DFT-HSE06 predicts that tetragonal Bi$_3$GaHf$_2$ (space group P$\bar{4}$m2) (remark: without LO-TO splitting) has a highest-frequency Γ mode without LO–TO splitting of 172 1/cm.

HISS predicts that orthorhombic AlFe$_3$Ga$_2$Ni$_3$Ta$_3$ (space group Imm2) has a theoretical E$_g$ of 0.00 eV.

DFT-r2SCAN predicts that tetragonal GaPPt$_5$ (space group P4/mmm) (-4.5% uniaxial deformation along [110]) (remark: without LO-TO splitting) has a highest-frequency Γ mode without LO–TO splitting of 369 1/cm.

DFT-PBEsol gives tetragonal GeTe$_4$Zn$_2$ (space group I$\bar{4}$) a lowest Γ-point phonon frequency excluding acoustic modes (imaginary reported as negative) of 52.90 1/cm.